DFT results

Compound & Space group & Method & Remark & Maximum zone-center phonon frequency (no LO-TO splitting) [1/cm] \\
\hline
tetragonal RuSn₃Sr & #107 & DFT (PBEsol) & without LO-TO splitting & 237 \\